BaPbCl in R-3m
functional: vdW-DF3-opt1
incompressibility: 34 GPa

CaCdC$_{2}$O$_{6}$ in No. 148, using the CaMgC$_{2}$O$_{6}$ cell parameters
functional: r2SCAN meta-GGA
harmonic mean of the directional hole effective masses: 1.739 m_0

SnZnSSe in P3m1, +3% biaxial strain in the (0001) plane
functional: LAK
remark: doubtful
CBM effective mass: 0.18 m_0

ordered Hf$_{0.5}$Zr$_{0.5}$SiO$_{4}$ in No. 6, using the HfZrTi$_{2}$O$_{8}$ cell parameters
functional: DFT (PBEsol)
computed VBM–CBM gap: 3.53 eV

KSrAs in P4/nmm
functional: DFT (PBEsol)
remark: doubtful
average high-frequency dielectric constant: 6.162
orientationally averaged refractive index in the long-wavelength limit: 2.482

KH$_{2}$OCl in No. 51
functional: HSE06 hybrid DFT
computed direct gap E$_{g}$,dir: 6.407 eV

ZrNbC in P-3m1, at 5 GPa
functional: r2SCAN meta-GGA
volumetric change: -2.787 %

Au$_{2}$HgSiSe$_{4}$ in No. 121
functional: MACE-MPA-0 (machine-learned potential)
E$_{form}$: -0.15 eV atom⁻¹

Hf3TiFe8 in R3m
functional: DFT (PBEsol)
remark: doubtful
volume per atom: 13.3 Å3/atom

Cu$_{4}$AgAl$_{5}$ in No. 123, +2.4% strain applied along the [110] axis
functional: HSEsol
remark: doubtful
strain energy E$_{s}$: 3.700 meV per atom

Sr$_{2}$AuZn in No. 11, under biaxial strain of +1.5% in the (001) plane, other dimensions fixed
functional: BEEF-vdW
density of states within about 0.2 eV of the Fermi energy: 0.692 states/eV per atom

Hf2Ni3Si4 in P-3m1
functional: M06-SX
computed VBM–CBM gap: 0.00 eV

Ba2Ca2PBiS in I4mm
functional: DFT (PBEsol)
remark: doubtful
harmonic mean of the directional hole effective masses: 0.196 m_0

NaScS$_{2}$ in No. 166, -3% strain applied along the [11-20] axis
functional: DFT (PBEsol)
volume per atom: 19.3 Å3/atom

BaFeTeO$_{6}$ in No. 149
functional: M08-SO
computed VBM–CBM gap: 5.93 eV

Hg4SiGe3 in R3m, on the lattice of Sn4SiGe3
functional: r2SCAN meta-GGA
mean nearest-neighbour (NN) spacing: 2.697 Å
mean distance between the mercury site and the 4 closest atoms: 2.944 Å

ScSiGeTaO8 in I-4m2, +1.6% biaxial strain in the (001) plane
functional: r2SCAN meta-GGA
(001) out-of-plane strain: -0.968 %

ordered Ba$_{0.25}$Sr$_{0.5}$Ca$_{0.25}$Te in No. 10
functional: MACE-MPA-0 (machine-learned potential)
volume per atom: 38.3 Å3/atom

BaMn$_{2}$NP in No. 63
functional: MACE-MPA-0 (machine-learned potential)
remark: not the ground state
volume per atom: 15.9 Å3/atom

AgCu2In5 in Cm
functional: rMS-RPBEl
remark: doubtful: the k-mesh, or the interpolation on it, may be too coarse
density of states within about 0.2 eV of the Fermi energy: 0.327 states/eV per atom

PtPd$_{3}$P in No. 12
functional: r2SCAN meta-GGA
a-axis length: 7.809 Å
b lattice parameter: 7.866 Å
lattice parameter c: 5.308 Å
theoretical density: 11.96 g/cc
mean nearest-neighbour (NN) spacing: 2.387 Å
interaxial angle β in the conventional cell: 111.7 deg

BaSc$_{2}$Se$_{4}$O$_{12}$ in No. 2
functional: HSE06 hybrid DFT
volume per atom: 16.2 Å3/atom

BaBiCuSe$_{3}$ in No. 63
functional: DFT (PBEsol)
computed direct gap E$_{g}$,dir: 1.262 eV

Sr$_{2}$IrRhZn$_{4}$ in No. 38, [001], [100] shear strain component = +3.38%
functional: PET-MAD-S 1.6 (machine-learned potential)
strain energy E$_{s}$: 1.537 meV per atom
τ$_{shear}$: 0.662 GPa